According to DFT (r2SCAN), La2AgGa (space group Fm-3m) has a unscreened plasma energy of free electrons of 2.84 eV, a lowest plasmon of 11.21 eV, a plasmonic quality −ε1/ε2 at 633 nm of 0.06, a sunlight absorbed by an opaque piece of 41 %, a daylight through a 10 nm film of 22 % and a mean interband ε2 from 800 to 2500 nm of 41. According to DFT (r2SCAN), Ni2PtSe4 (space group P-1) has a unscreened plasma energy of free electrons of 3.28 eV, a least unscreened plasma energy over polarisations of 2.78 eV, a lowest plasmon of 20.68 eV, a plasmonic quality −ε1/ε2 at 633 nm of 0.08, a sunlight absorbed by an opaque piece of 45 % and a daylight through a 10 nm film of 28 %. According to DFT (r2SCAN), YZrAl$_2$ (space group No. 47) has a unscreened plasma energy of free electrons of 3.46 eV, a least unscreened plasma energy over polarisations of 3.19 eV, a lowest plasmon of 14.84 eV, a sunlight absorbed by an opaque piece of 44 %, a daylight through a 10 nm film of 25 % and a width of hyperbolic range of 0.00 eV. At the DFT (r2SCAN) level, Mg2Au8In (space group Immm) shows a unscreened plasma energy of free electrons of 6.24 eV, a least unscreened plasma energy over polarisations of 4.87 eV, a plasmonic quality −ε1/ε2 at 633 nm of 1.4, a sunlight absorbed by an opaque piece of 22 %, a daylight through a 10 nm film of 30 % and a width of hyperbolic range of 0.00 eV. According to DFT (r2SCAN), ZrRu$_3$Ga$_2$ (space group No. 123) has a unscreened plasma energy of free electrons of 5.51 eV, a least unscreened plasma energy over polarisations of 5.13 eV, a lowest plasmon of 20.29 eV, a sunlight absorbed by an opaque piece of 47 %, a daylight through a 10 nm film of 26 % and a width of hyperbolic range of 0.00 eV. At the DFT (r2SCAN) level, Sr$_2$ScPt$_4$Zn$_3$ (space group No. 115) shows a unscreened plasma energy of free electrons of 3.68 eV, a least unscreened plasma energy over polarisations of 3.51 eV, a lowest plasmon of 11.18 eV, a plasmonic quality −ε1/ε2 at 633 nm of 0.37, a sunlight absorbed by an opaque piece of 42 % and a daylight through a 10 nm film of 34 %. According to DFT (r2SCAN), ScCu$_4$Ga$_2$ (space group No. 166) has a unscreened plasma energy of free electrons of 5.59 eV, a least unscreened plasma energy over polarisations of 4.98 eV, a lowest plasmon of 14.28 eV, a plasmonic quality −ε1/ε2 at 633 nm of 1.4, a sunlight absorbed by an opaque piece of 29 % and a daylight through a 10 nm film of 41 %. According to DFT (r2SCAN), GaAl (space group No. 12) has a unscreened plasma energy of free electrons of 13.02 eV, a least unscreened plasma energy over polarisations of 12.75 eV, a lowest plasmon of 14.69 eV, a plasmonic quality −ε1/ε2 at 633 nm of 3.7, a sunlight absorbed by an opaque piece of 7 % and a daylight through a 10 nm film of 8 %. At the r2SCAN+rVV10 level, Nb$_2$SiTe$_4$ (space group No. 10) shows a unscreened plasma energy of free electrons of 1.78 eV, a least unscreened plasma energy over polarisations of 0.41 eV, a lowest plasmon of 18.13 eV, a sunlight absorbed by an opaque piece of 59 %, a daylight through a 10 nm film of 32 % and a width of hyperbolic range of 0.07 eV. According to DFT (r2SCAN), SrCa$_3$Rh (space group No. 221) has a unscreened plasma energy of free electrons of 3.28 eV, a lowest plasmon of 5.21 eV, a plasmonic quality −ε1/ε2 at 633 nm of 0.48, a sunlight absorbed by an opaque piece of 43 %, a daylight through a 10 nm film of 44 % and a mean interband ε2 from 800 to 2500 nm of 22. At the DFT (r2SCAN) level, Ba$_2$Ga$_2$Al$_3$ (space group No. 12) shows a unscreened plasma energy of free electrons of 3.11 eV, a least unscreened plasma energy over polarisations of 1.97 eV, a lowest plasmon of 10.75 eV, a sunlight absorbed by an opaque piece of 49 %, a daylight through a 10 nm film of 24 % and a width of hyperbolic range of 0.00 eV. At the DFT (r2SCAN) level, MnAu3 (space group P4/mmm) shows a unscreened plasma energy of free electrons of 5.95 eV, a least unscreened plasma energy over polarisations of 5.53 eV, a plasmonic quality −ε1/ε2 at 633 nm of 0.55, a sunlight absorbed by an opaque piece of 32 %, a daylight through a 10 nm film of 29 % and a width of hyperbolic range of 0.00 eV. At the DFT (r2SCAN) level, TiNiAg (space group No. 107) shows a unscreened plasma energy of free electrons of 3.71 eV, a least unscreened plasma energy over polarisations of 2.49 eV, a lowest plasmon of 11.83 eV, a sunlight absorbed by an opaque piece of 48 %, a daylight through a 10 nm film of 19 % and a width of hyperbolic range of 0.08 eV. According to DFT (r2SCAN), YMg8Ag4 (space group I4/mmm) has a unscreened plasma energy of free electrons of 4.58 eV, a least unscreened plasma energy over polarisations of 4.47 eV, a lowest plasmon of 9.35 eV, a plasmonic quality −ε1/ε2 at 633 nm of 0.88, a sunlight absorbed by an opaque piece of 25 % and a daylight through a 10 nm film of 33 %. According to DFT (r2SCAN), Mg$_5$Pd$_2$Au (space group No. 55) has a unscreened plasma energy of free electrons of 5.89 eV, a least unscreened plasma energy over polarisations of 5.51 eV, a lowest plasmon of 8.40 eV, a plasmonic quality −ε1/ε2 at 633 nm of 1.4, a sunlight absorbed by an opaque piece of 21 % and a daylight through a 10 nm film of 33 %. According to DFT (r2SCAN), MnNiPtAl (space group No. 119) has a unscreened plasma energy of free electrons of 6.44 eV, a least unscreened plasma energy over polarisations of 5.43 eV, a lowest plasmon of 16.42 eV, a plasmonic quality −ε1/ε2 at 633 nm of 0.04, a sunlight absorbed by an opaque piece of 40 % and a daylight through a 10 nm film of 32 %. According to DFT (r2SCAN), Ni$_6$RhIr (space group No. 187) has a unscreened plasma energy of free electrons of 5.12 eV, a least unscreened plasma energy over polarisations of 4.95 eV, a plasmonic quality −ε1/ε2 at 633 nm of 0.51, a sunlight absorbed by an opaque piece of 29 %, a daylight through a 10 nm film of 15 % and a width of hyperbolic range of 0.00 eV. According to DFT (r2SCAN), Rh$_2$Te (space group No. 189) has a unscreened plasma energy of free electrons of 2.43 eV, a lowest plasmon of 21.56 eV, a sunlight absorbed by an opaque piece of 45 %, a daylight through a 10 nm film of 22 %, a width of hyperbolic range of 0.00 eV and a mean interband ε2 from 800 to 2500 nm of 31. According to DFT (r2SCAN), Ca$_2$Cu$_3$Al$_5$ (space group No. 72) has a unscreened plasma energy of free electrons of 5.01 eV, a least unscreened plasma energy over polarisations of 4.62 eV, a lowest plasmon of 13.39 eV, a plasmonic quality −ε1/ε2 at 633 nm of 0.89, a sunlight absorbed by an opaque piece of 31 % and a daylight through a 10 nm film of 38 %. According to DFT (r2SCAN), ZrTiMo14 (space group Cmmm) has a unscreened plasma energy of free electrons of 6.37 eV, a least unscreened plasma energy over polarisations of 6.09 eV, a lowest plasmon of 11.10 eV, a plasmonic quality −ε1/ε2 at 633 nm of 0.10, a sunlight absorbed by an opaque piece of 33 % and a daylight through a 10 nm film of 14 %. According to r2SCAN+rVV10, PbTe (space group No. 221) has a unscreened plasma energy of free electrons of 4.39 eV, a lowest plasmon of 15.10 eV, a sunlight absorbed by an opaque piece of 47 %, a daylight through a 10 nm film of 10 % and a mean interband ε2 from 800 to 2500 nm of 7.5. At the DFT (r2SCAN) level, CaTiNi$_2$ (space group No. 123) shows a unscreened plasma energy of free electrons of 4.18 eV, a least unscreened plasma energy over polarisations of 3.12 eV, a lowest plasmon of 12.88 eV, a sunlight absorbed by an opaque piece of 42 %, a daylight through a 10 nm film of 27 % and a width of hyperbolic range of 0.00 eV. At the DFT (r2SCAN) level, Ag$_2$Nb$_3$TeS$_6$ (space group No. 38) shows a unscreened plasma energy of free electrons of 2.08 eV, a least unscreened plasma energy over polarisations of 1.75 eV, a lowest plasmon of 0.71 eV, a width of clear window above plasmon of 0.11 eV, a sunlight absorbed by an opaque piece of 64 % and a daylight through a 10 nm film of 37 %. At the DFT (r2SCAN) level, Y$_6$Mg$_5$Ge (space group No. 65) shows a unscreened plasma energy of free electrons of 2.43 eV, a least unscreened plasma energy over polarisations of 2.16 eV, a lowest plasmon of 12.00 eV, a plasmonic quality −ε1/ε2 at 633 nm of 0.19, a sunlight absorbed by an opaque piece of 44 % and a daylight through a 10 nm film of 27 %. At the DFT (r2SCAN) level, antiperovskite Mn3SnN (space group Pm-3m) shows a unscreened plasma energy of free electrons of 2.70 eV, a lowest plasmon of 15.56 eV, a plasmonic quality −ε1/ε2 at 633 nm of 0.09, a sunlight absorbed by an opaque piece of 45 %, a daylight through a 10 nm film of 29 % and a mean interband ε2 from 800 to 2500 nm of 39. At the DFT (r2SCAN) level, Y$_3$Ni$_2$Al$_9$ (space group No. 71) shows a unscreened plasma energy of free electrons of 3.76 eV, a least unscreened plasma energy over polarisations of 2.60 eV, a lowest plasmon of 15.08 eV, a sunlight absorbed by an opaque piece of 43 %, a daylight through a 10 nm film of 20 % and a width of hyperbolic range of 0.00 eV. At the DFT (r2SCAN) level, CuZnGa3 (space group P-1) shows a unscreened plasma energy of free electrons of 5.80 eV, a least unscreened plasma energy over polarisations of 5.13 eV, a lowest plasmon of 13.95 eV, a sunlight absorbed by an opaque piece of 43 %, a daylight through a 10 nm film of 20 % and a width of hyperbolic range of 0.00 eV. At the DFT (r2SCAN) level, Pd$_{12}$In$_3$Sb (space group No. 123) shows a unscreened plasma energy of free electrons of 3.65 eV, a least unscreened plasma energy over polarisations of 3.10 eV, a plasmonic quality −ε1/ε2 at 633 nm of 0.28, a sunlight absorbed by an opaque piece of 36 %, a daylight through a 10 nm film of 17 % and a width of hyperbolic range of 0.00 eV. At the DFT (r2SCAN) level, La$_3$PdIn$_{12}$ (space group No. 123) shows a unscreened plasma energy of free electrons of 4.06 eV, a least unscreened plasma energy over polarisations of 3.37 eV, a lowest plasmon of 11.71 eV, a plasmonic quality −ε1/ε2 at 633 nm of 0.78, a sunlight absorbed by an opaque piece of 28 % and a daylight through a 10 nm film of 21 %. According to DFT (r2SCAN), Ti$_6$SiAs$_2$ (space group No. 189) has a unscreened plasma energy of free electrons of 1.64 eV, a lowest plasmon of 19.12 eV, a plasmonic quality −ε1/ε2 at 633 nm of 0.43, a sunlight absorbed by an opaque piece of 43 %, a daylight through a 10 nm film of 34 % and a width of hyperbolic range of 0.00 eV. At the DFT (r2SCAN) level, La$_3$MgN$_3$ (space group No. 123) shows a unscreened plasma energy of free electrons of 2.64 eV, a least unscreened plasma energy over polarisations of 2.37 eV, a lowest plasmon of 11.88 eV, a sunlight absorbed by an opaque piece of 70 %, a daylight through a 10 nm film of 60 % and a width of hyperbolic range of 0.00 eV. At the DFT (r2SCAN) level, AgV$_4$S$_8$ (space group No. 216) shows a unscreened plasma energy of free electrons of 1.47 eV, a lowest plasmon of 6.66 eV, a sunlight absorbed by an opaque piece of 63 %, a daylight through a 10 nm film of 53 % and a mean interband ε2 from 800 to 2500 nm of 14.